Simulation summary

| compound | symmetry | experiment | method | formation energy [eV/atom] |
|---|---|---|---|---|
| MgSiO3 perovskite | - | formation enthalpy = -1457 kJ/mol (Mg-perovskite, 298 K) | r²SCAN | -2.87 |
| hexagonal aluminum zirconium nitride (AlZr4N3) | P63/mmc, no. 194 | - | r²SCAN | -1.58 |
| Zn2AlVN4 | I-4 | - | r²SCAN | -0.85 |
| cubic VFeSb | - | - | r²SCAN+rVV10 | -0.13 |